Calculations on cyclo[CH(SiH2)CHCHCHCH] adsorbed on Sc/Si-terminated ScSi(010) (axes c < a < b) with rev-vdW-DF2 (remark: the program warned about an electronic state) yield a shortest interfacial Si–Sc bond, adsorbate Si to surface Sc of 2.79 Å, a shortest interfacial H–Sc bond, adsorbate H to surface Sc of 2.08 Å, a shortest interfacial C–Sc bond, adsorbate C to surface Sc of 2.63 Å, a r_max(Si–H), adsorbate-internal bonds of 1.57 Å, an intramolecular Si–C bond length of the adsorbed species of 1.99 Å and a longest carbon-carbon bond length in the adsorbate of 1.49 Å.